At the LAK on r2SCAN geometries level, the 24 Ga atoms in amorphous InGaZnO4 (defect-free, quenched sample 7) (remark: such values missed their lab check; a learned potential made the glass) shows an all-site mean magnitude of C_Q (eQV_zz/h) for ⁷¹Ga of 14.4 MHz, a ⟨abs(C_Q)⟩ of ⁷¹Ga over the 15 sites with 4 Ga–O bonds each of 13.6 MHz and a ⟨abs(C_Q)⟩ of ⁷¹Ga over the 8 sites with 5 Ga–O bonds each of 16.1 MHz.